DFT results

Crystal	Space group	Case	Theory	Remark	Result
pristine rhodium (111) substrate	-	C atom (in CH3; bonded to 3 H, and to 2 Rh of the surface) of the adsorbed product of the step AlMe3 → AlMe2* + Me*, adsorption density 1.01 nm⁻²	RPBE ΔSCF on r²SCAN+rVV10 geometries	not checked against measurements; the product may have lower forms	core-level C 1s binding-energy shift (relative to C bonded to 3 H and Al in gaseous AlMe3, after adding the adsorbate-free surface's work function) -0.57 eV
ZB indium phosphide	-	Hᵢ–V_{In} center, charge -1, spin 1/2, about Cs symmetry, nucleus: P with 3 In at 2.56 Å, with the most spin	DD-PBE0 on HSE06 geometries	the isotropic part lacks core polarization	isotropic ³¹P hyperfine coupling a 206 MHz; axial ³¹P hyperfine coupling b (A∥ = a + 2b) 218 MHz
O vacancy in amorphous In-Ga-Sn-Zn oxide (In:Ga:Sn:Zn = 2:1:1:2)	-	per-site values, averaged	HSE	a learned potential made the glass; probably too shallow; leaves out levels buried in the valence band, so may be too shallow; some of its traps are shallow in r2SCAN, and may ionise in a larger cell	filled Kohn-Sham defect level relative to the conduction band minimum (charge 0) -1.13 eV
w-aluminum nitride	-	V_{Al}–Ga_{Al} center, net spin moment: 2 μB for charge -1, 1 μB for charge -2	HSE	-	mass-weighted displacement ΔQ between the charge states (-1/-2) 1.22 amu^½ Å; largest displacement of an atom between the charge states (-1/-2) 0.11 Å
rutile SnO2	P42/mnm	Rh on Sn's site, charge 0, spin 1/2, about D2h symmetry, nucleus: O with 1 Rh at 1.97 Å and 2 Sn at 2.10 Å, 1.97 Å from the atom with the most spin, mean of 2 alike	HSE	-	principal ¹⁷O hyperfine value (smallest in size) 7.51 MHz; principal ¹⁷O hyperfine value (middle in size) 9.34 MHz; principal ¹⁷O hyperfine value (largest in size) -42.3 MHz; core-polarization part of the isotropic ¹⁷O hyperfine coupling 13.3 MHz
amorphous ternary oxide containing indium and gallium in a mole ratio of 1 to 1	-	In atom (bonded to 6 O; 2.92 Å from the defect) at interstitial H (charge +1; as a hydroxyl; nearest metals Ga at 2.4 Å, Ga at 2.7 Å, In at 2.8 Å, In at 2.8 Å and In at 2.8 Å)	HSE06 on r²SCAN geometries	such values missed their lab check, which had only other elements; a learned potential made the glass	quadrupole coupling C_Q of ¹¹⁵In 266 MHz
amorphous ternary oxide containing indium and gallium in a mole ratio of 3 to 1	-	H atom (neighbours In at 1.87 Å (which has 4 O), In at 2.03 Å (5 O); nearest O at 2.46 and 2.52 Å) at interstitial H (charge -1; as H on metal; nearest metals In at 1.9 Å, In at 2.0 Å, Ga at 2.7 Å, In at 3.2 Å and In at 3.2 Å)	HSE06 on r²SCAN geometries	such values missed their lab check, which had only other elements; a learned potential made the glass; usually not the lowest form at this charge; includes a lasting rearrangement of the glass	quadrupole coupling C_Q of ²H 0.041 MHz; field-gradient asymmetry η 0.51
amorphous In-Ga-Zn oxide (In:Ga:Zn = 1:3:2)	-	Zn atom (bonded to 4 O; 3.75 Å from the defect) at interstitial H (charge +1; as a hydroxyl; nearest metals Ga at 2.3 Å, Ga at 2.4 Å, Zn at 2.5 Å, Zn at 2.9 Å and Ga at 3.1 Å)	HSE06 on r²SCAN geometries	such values missed their lab check; a learned potential made the glass; includes a lasting rearrangement of the glass	quadrupole coupling C_Q of ⁶⁷Zn 12.2 MHz
hydroxylated α-Al2O3(0001), with 5.1 terminal OH and 5.1 bridging OH per nm²	-	reaction O-H* + ZrCp(NMe2)3 → O-Zr(C5H5)(NMe2)2* + HNMe2 (first ligand exchange), 1.37 nm² cell	HSE06-D3(BJ)//r²SCAN+rVV10	not checked against measurements; other bonds change too	reaction energy (from the separated reactants to the separated products) -1.49 eV; reaction energy (from the separated reactants to the adsorbed products, before desorption) -2.20 eV; desorption energy of the gaseous product 0.72 eV
amorphous mixed oxide of indium, gallium and zinc in the atomic proportions 1:1:2	-	O atom (neighbours Ga at 1.90 Å (which has 4 O), Zn at 1.94 Å (4 O), Ga at 2.06 Å (5 O), In at 2.41 Å (5 O)), pristine, quenched model 8	r²SCAN ΔSCF	not checked against measurements; a learned potential made the glass	core-level O 1s binding-energy shift (relative to its element's mean in the defect-free film) 0.24 eV
amorphous HfO₂ bearing 6.7 fluorine atoms per square nanometer	-	O atom (bonded to H and C, and to Hf of the surface; donating an H bond to F) of intact adsorbed MeOH, adsorption density 0.84 nm⁻²	r²SCAN+rVV10	one small patch, and a learned potential made the glass; the surface is metastable, as it has a lower form; a bond of the surface opens	bond length O-H 0.98 Å; bond length O-C 1.44 Å; bond length O-Hf (to the surface) 2.21 Å; hydrogen-bond length from H to its acceptor (donated to F) 1.64 Å; height above the adsorbate-free surface's top heavy atom -0.6 Å
copper	Fm3̄m	(111) cleavage through a layer of substitutional S on Cu sites, 6.03 S atoms/nm² (1 per 3 primitive surface cells), charge-neutral supercell, cleaved between atomic layers 2.06 Å apart	r²SCAN+rVV10 on r²SCAN geometries	the same calculation in r2SCAN missed its lab check	change in the relaxed work of separation per S atom (its segregation energy from the crystal to the new surface, negative if it embrittles) -1.62 eV; relative change in the relaxed work of separation (from the pure crystal's) -42.1 %
Ag(111)-supported Bi3 cluster	-	lowest total energy among the structures sampled, no cluster-surface reaction	r²SCAN+rVV10	this method missed its lab check	binding energy per atom against isolated adatoms (positive if bound) 0.43 eV; energy to detach one atom as an isolated adatom 0.86 eV; binding energy per atom against free atoms (positive if bound) 2.87 eV
m-Hf₀.₅Zr₀.₅O₂ (1̄11) slab in vacuum (P21/c, 6 cation layers)	-	Hf–Zr alternating planes, no adsorbates, 2 Dy_Hf + 1 V_O / 44 Å², dopants in the outermost cation layer	r²SCAN on r²SCAN+rVV10 geometries	not checked against measurements	solution energy (taking up bixbyite Dy2O3 and giving off monoclinic HfO2) -0.325 eV per Dy; change on doping in the vacuum-level step (face near the dopants minus far face) -1.08 eV
a regular C-O bond near the interface of SiO2 on 4H-SiC(1-100)	-	0.4 Å into the amorphous SiO2 from interface 1, total charge 0, reaction: C-O + HF → C-F + H-O	HISS	one path at one site in one model; may include a change elsewhere in the stack; not checked against measurements	energy of the initial state relative to the neutral site alone and HF in the gas -0.03 eV; energy of the transition state relative to the neutral site alone and HF in the gas 2.18 eV; energy of the final state relative to the neutral site alone and HF in the gas 1.16 eV
reaction Hf(CH3)(Cp)* → Hf(Cp)* + CH3* on Hf/N-terminated HfN(100)	-	-	harmonic transition-state theory on RPBE//rev-vdW-DF2	-	log10 of the forward rate constant in s⁻¹ (200 °C) 2.6; log10 of the forward rate constant in s⁻¹ (300 °C) 4.4; log10 of the forward rate constant in s⁻¹ (400 °C) 5.7; log10 of the backward rate constant in s⁻¹ (300 °C, per site at unit coverages) 5.3
amorphous ternary oxide containing gallium and zinc in a mole ratio of 2 to 1	-	O atom (neighbours Ga at 1.82 Å (which has 4 O), Ga at 1.83 Å (4 O), Zn at 2.02 Å (4 O); 2.28 Å from the defect) at an O vacancy (charge +2; the missing O was bonded to 3 Ga; nearest metals Ga at 2.3 Å, Ga at 2.4 Å, Ga at 2.7 Å, Zn at 2.9 Å and Ga at 3.1 Å)	LAK on r²SCAN geometries	such values missed their lab check; a learned potential made the glass; includes a lasting rearrangement of the glass	quadrupole coupling C_Q of ¹⁷O 5.15 MHz; field-gradient asymmetry η 0.74
H/Al₃Sc(111) (Al/Sc termination, I precoverage 6.0 nm⁻²)	-	supercell area of 1.16 nm²	optB88-vdW//rev-vdW-DF2	the same calculation in rev-vdW-DF2 missed its lab check on clean surfaces	formation energy (against H2(g)) -0.30 eV; change in adsorption energy from the clean surface (positive if weaker) 0.13 eV
adsorbed CF₃ on a bare monoclinic ZrO₂ (1̄11) surface	-	adsorbed as the whole molecule, 0.75 per square nanometre	ωB97M-V//r²SCAN+rVV10	not checked against measurements; at best metastable, as a reacted form is lower in r2SCAN+rVV10	adsorption energy (negative if bound) -1.55 eV
amorphous In-Ga-Zn oxide (In:Ga:Zn = 5:1:3)	-	O atom (bonded to 2 In and 1 Zn; 3.02 Å from the defect) at interstitial H (charge +1; as a hydroxyl; nearest metals Zn at 2.3 Å, Zn at 2.4 Å, Zn at 2.6 Å, In at 2.8 Å and Zn at 3.0 Å)	LAK on r²SCAN geometries	such values missed their lab check; a learned potential made the glass	quadrupole coupling C_Q of ¹⁷O 4.05 MHz
4H-silicon carbide	P6₃mc	Pd_{Si}, 4H structure, h site of the Si sublattice, defect charge +2, 1 × 10^20 defects per cm³, scattering by free carriers omitted, mean over directions	PBEsol (partly with r²SCAN force constants) + T-matrix and Boltzmann transport	the same calculation in r2SCAN missed its lab check on dopants that give free carriers; from a small supercell, whose images affect the defect strongly	lattice thermal conductivity at 300 K (with only the defect's mass change) 170 W/(m K)
CH₃CH₂I* → CH₃CHI* + H* on Ru(0001) precovered with 9.8 CO/nm²	-	supercell area of 1.02 nm²	harmonic transition-state theory on rev-vdW-DF2	this method missed its lab check on clean surfaces' barriers; an adsorbed state may be short-lived; further bonds break past the saddle	log10 of the backward rate constant in s⁻¹ (300 °C, per site at unit coverages) 9.5
intermediate in the homogeneous gas-phase conversion of W(NH₂)₃Cl₃ and NH₃ into W(NH₂)₄Cl₂ and HCl via protolysis	-	2S + 1 = 1, sole reacting bonds: old H-N, new W-N	PBE0-D3(BJ)//ωB97X-D3(BJ)	not checked against measurements	enthalpy at 298 K relative to the separated reactants -34.6 kJ/mol
amorphous mixed oxide of indium, gallium and zinc in the atomic proportions 3:2:1	-	O atom (bonded to 3 In and 1 Ga; 3.09 Å from the defect) (the lower in coupling of 2 such) at interstitial H (charge +1; as a hydroxyl; nearest metals Ga at 2.4 Å, In at 2.6 Å, Ga at 2.7 Å, Ga at 3.1 Å and Ga at 3.2 Å)	HSE06 on r²SCAN geometries	such values missed their lab check; a learned potential made the glass; includes a lasting rearrangement of the glass	quadrupole coupling C_Q of ¹⁷O -0.76 MHz
amorphous H₁₂Si₁₀₈ (a-Si:H, 10 at.% H)	-	one Xe atom, at one cell's bottleneck, in a ring of 15 Si atoms, centred 1.26 Å from the nearest atom of the undisturbed glass, closest contact Xe to H 2.64 Å, at the transition state	r²SCAN+rVV10	a learned potential made the glass	Bader charge of Xe 0.00 e; largest displacement of an atom of the glass 2.07 Å; strain energy of the glass 3.34 eV
Si0.5Ge0.5(100), with OH on each dimer's Si and H on its Ge, on alternate sides of the row	-	C atom (in C4F6; bonded to 2 F and C, and to Si of the surface) of reacted hexafluorobutadiene (inserted into a surface Ge-Si bond), coverage 0.82 per nm²	HSE06 ΔSCF on r²SCAN+rVV10 geometries	its lab check passed, but had no case like this; one random arrangement of the alloy; other products may be lower	core-level C 1s binding energy (from the vacuum level of the adsorbate-free surface, calibrated to one measured line) 293.33 eV
cubic Y2O3	Ia-3	N on O's site next to a vacancy of O, charge +1, C1 symmetry	r²SCAN	-	bond length N-Y (the shortest at the defect) 2.169 Å; net spin moment 0 μB
added carbon atom in amorphous Ta₅₀N₃₂O₁₈	-	one cell, TS of the lowest-barrier percolation pathway, neighbors N–1.46 Å, Ta–2.15/2.17/2.26/2.27/2.60 Å, ZPE neglected	PBEsol on rescaled r²SCAN geometries	not checked against measurements; a most stable site has a host atom moved to another place, and a lower one may have been missed; for H in metallic glasses such barriers are mostly above the measured ones; a learned potential made the glass	activation energy of diffusion 4.01 eV
a-Al-Sn-Zn-O (Al:Sn:Zn = 1:2:4) containing an H_i defect	-	-	DD-PBE0	a learned potential made the glass; leaves out levels buried in the valence band	standard deviation over sites of the filled Kohn-Sham level of H (charge -1) 0.32 eV
reaction SiH₂Cl₂* → SiH₂Cl* + Cl* on Si-terminated CoSi₂(111) precovered with 1.8 PF₃ per nm²	-	supercell area of 1.12 nm²	harmonic transition-state theory on RPBE//rev-vdW-DF2	-	log10 of the backward rate constant in s⁻¹ (300 °C, per site at unit coverages) 1.5; log10 of the reaction probability per collision from the gas (300 °C, if the layer doesn't block it) -14.0
single Ni atom adsorbed on clean RuO₂(110)	-	-	r²SCAN+rVV10	this method missed its lab check on metal adatoms; the slab's magnetism may be an artefact	adsorption energy from the free atom (negative if bound) -3.378 eV
α-calcium fluoride	-	Coᵢ, chemical potentials referenced to the elemental phases	r²SCAN with HSE06 band edges	a lower state may be missing; an unsure finite-size correction; not checked against measurements	formation energy with Fermi level in mid gap 2.85 eV; most stable charge with Fermi level in mid gap 2 e